Calculated properties

Zr8Co3Cu (No. 21) by GGA-PBE → ΔHf -0.23 eV atom⁻¹
AlB3N4 (No. 44) by GFN1-xTB (tight binding) (remark: doubtful: it relaxed to a cell whose proportions differ from the given one's by over 8%) → calculated VBM–CBM gap 0.64 eV